Calculated properties

[hybrid DFT (HSE06)] Rb2ZnF6 [Fm-3m], on the lattice of Rb2HgF6 (remark: doubtful: a missing or small moment may come from starting with too little spin, or none): average DOS within approximately ±0.2 eV of the Fermi level = 1.056 states/eV per atom
[HSEsol] SnGe2Te3 [Cm]: theoretical energy gap = 0.56 eV
[r²SCAN+rVV10] HfSn2Se6 [C2/m]: average volume per atom = 26.2 Å3/atom
[SOGGA11] BaSr2NiO4 [C2/c]: magnetic moment = 0.25 μ_B/atom
[DFT (r2SCAN)] NaLiGa2S4 [I-4]: average volume per atom = 21.6 Å3/atom
[PET-OMat-S (machine-learned potential)] Co3PtAl4 [R3]: B_0 = 162 GPa
[DFT (r2SCAN)] V2Se5 [C2/c]: maximum spin magnetic moment on a single atom = 1.962 Bohr magnetons
[DFT-PBEsol] SiGe [P3m1], at 6 GPa: average volume per atom = 19.9 Å3/atom
[DFT (r2SCAN)] ordered In0.25Ga0.75As [Pmm2], +1% biaxial strain in the (010) plane, other dimensions held: lowest zone-center optical phonon frequency (negative if imaginary) = 59.62 cm-1
[hybrid DFT (HSE06)] IrGaO4 [I4_1md]: B_0 = 256 GPa
[PET-OMAD-S (machine-learned potential)] Ga7P2As4Sb [R3m] (remark: without LO-TO splitting): highest-frequency Γ mode without LO–TO splitting = 352 cm-1
[Stillinger-Weber (force field)] ordered Cd0.25Hg0.75Te [R3m], at 2 GPa: average volume per atom = 32.3 Å3/atom
[DFT-PBEsol] Ti5Cu [Cmmm]: Debye temperature from elastic constants = 329.9 K
[DFT (r2SCAN)] RbYIn2I6 [R3]: formation enthalpy = -1.34 eV atom⁻¹
[GAM] ZrAgIn [F-43m]: G_H = 27.16 GPa, E_VRH = 72.50 GPa, second-order elastic constant C11 = 93.79 GPa, second-order elastic constant C12 = 62.68 GPa, second-order elastic constant C44 = 39.44 GPa, VRH Poisson's ratio = 0.335
[DFT (r2SCAN)] YTeBr [P4/nmm]: m_e* = 0.42 mₑ